Simulation summary

LuAuGe (space group P63mc), (11-20) surface, 8.9 Å film by r2SCAN => work function 3.99 eV